DFT results

We ran r²SCAN on ZnSnTeO6 (P321) and found that its bulk-to-shear modulus ratio is 2.45, its compressional wave velocity is 6.16 km/s, its transverse wave speed cT is 3.17 km/s, its mean sound speed is 3.55 km/s, its ΘD is 467 K and its κ_min is 1.4 W m⁻¹ K⁻¹. We ran r²SCAN on GaAl(BO3)2 (R-3) and found that its bulk-to-shear modulus ratio is 1.65, its compressional wave velocity is 9.61 km/s, its transverse wave speed cT is 5.56 km/s, its mean sound speed is 6.17 km/s, its ΘD is 910 K and its κ_min is 2.8 W m⁻¹ K⁻¹.